Simulation summary

Formula, Space group, System, Theory, Atomic volume [A^3/atom]
rhombohedral ZrMgN₂, "R3̄m, rhombohedral", -, DFT-r2SCAN, 11
SnGeO3, R-3, -, DFT-HSE06, 16
monoclinic SnPbAg₆Ge₆Si₂P₁₂, "Cm, monoclinic", -, DFT-r2SCAN, 20
Sc3PS3, Pm-3m, -, r²SCAN+rVV10, 20
cubic ScY₃O₆, "Ia3̄, cubic", -, DFT-HSE06, 14
monoclinic TaInO₂F₄, "P2₁/c, monoclinic", -, DFT-HSE06, 15
hexagonal Zr₃B₄Se, "P6̄m2, hexagonal", -, DFT-r2SCAN, 12
orthorhombic PdGe₄, "Ccce, orthorhombic", nonmagnetic calculation, DFT-r2SCAN, 18
monoclinic ordered GaSe₀.₇₅S₀.₂₅, "P2/m, monoclinic", -, HSE06+D3, 23
Li4In7AlGe4Sb4, P2, -, r²SCAN+rVV10, 26
Nb5C4O2, P-3m1, -, DFT-r2SCAN, 12
orthorhombic SnIn₂ZnP₄, "Pmn2₁, orthorhombic", -, r²SCAN+rVV10, 24
rhombohedral AlGa₄Ni₈Mn₂Si, "R3̄m, rhombohedral", -, DFT-r2SCAN, 12
monoclinic ordered Mg₀.₅Zn₀.₅Sb₂, "P2₁/c, monoclinic", -, r²SCAN+rVV10, 33
trigonal CdMg₂Ag₂Te₄, "P3̄m1, trigonal", -, r²SCAN+rVV10, 26
tetragonal GaZnLiGeP₂S₂, "P4̄, tetragonal", -, DFT-HSE06, 20